Calculated properties

compound	theory	remark	valence offset (film less substrate) [eV]	conduction offset (film less substrate) [eV]
MgO(100) (Fm-3m)/CdTe(100) (F-43m)	r2SCAN+rVV10 with HSE06 band edges	-	-2.10	3.30
MnPS3(001) (C2/m)/MoTe2(0001) (P63/mmc)	r2SCAN+rVV10 with HSE06 band edges	-	-1.74	0.0409
LiBr(100) (Fm-3m)/RuAl2(111) (Fddd), coincidence cell 2	r2SCAN+rVV10 with HSE06 band edges	-	-3.94	1.60
NaCl(100) (Fm-3m)/Cu2HgGeS4(001) (I-42m)	r2SCAN+rVV10 with HSE06 band edges	-	-2.64	2.96
Fm-3m CdF2(111) on P42/mnm SnO2(100)	r2SCAN+rVV10 with HSE06 band edges	-	-1.70	0.667
GaS(0001) (P63/mmc)/GaGeTe(0001) (R-3m)	r2SCAN+rVV10 with HSE06 band edges	-	-1.41	0.0600
HfZrO4(10-2) (P21) [ferroelectric hafnia (210)]/ZnO(11-20) (P63mc)	r2SCAN+rVV10 with HSE06 band edges	-	-0.265	2.93
MoS2(0001) (P63/mmc)/ZrO2(101) (P42/nmc)	r2SCAN+rVV10 with HSE06 band edges	-	2.63	-1.62
Nd2O2S(0001) (P-3m1)/WS2(0001) (P63/mmc)	r2SCAN+rVV10 with HSE06 band edges	4f levels left out	-0.0837	2.30
CaF2(111) (Fm-3m)/Bi2O2Se(112) (I4/mmm), coincidence cell 2	r2SCAN+rVV10 with HSE06 band edges	-	-4.63	3.91
I41/a CaMoO4(001) on R-3m Bi2Te3(0001)	r2SCAN+rVV10 with HSE06 band edges	-	-2.85	1.70
Si(100) (Fd-3m)/Gd3NbO7(010) (Cmcm)	r2SCAN+rVV10 with HSE06 band edges	4f levels left out	2.96	-0.184
ZrO2(100) (P42/nmc)/BiGaO3(001) (Pcca)	r2SCAN+rVV10 with HSE06 band edges	-	-0.465	2.29
NaF(100) (Fm-3m)/Ba2SnO4(001) (I4/mmm)	r2SCAN+rVV10 with HSE06 band edges	-	-3.44	0.976
Fm-3m RbCl(110) on F-43m CdTe(110), fit 2	r2SCAN+rVV10 with HSE06 band edges	-	-3.13	1.87
P-3m1 BaMg2As2(0001) on Fd-3m La2Zr2O7(110)	r2SCAN+rVV10 with HSE06 band edges	-	3.44	-0.532